Computed values

formula & system & method & remark & initial-state ⟨E$_{B}$(defect) − E$_{B}$(no defect)⟩ for the O 1s level of the same atoms [eV] \\
\hline
a-InGaZnO$_{4}$ model prepared by cooling at 3 K/ps & 13 O atoms (those within 4 Å of the defect) at an O vacancy (charge +2; the missing O was bonded to 3 Ga; nearest metals Ga at 1.7 Å, Ga at 2.1 Å, Ga at 2.7 Å, Ga at 2.7 Å and In at 3.3 Å) & r²SCAN & not checked against measurements; a learned potential made the glass; includes a lasting rearrangement of the glass; without the cell's charged background, about 0.2 eV higher per unit of positive charge & 0.01 \\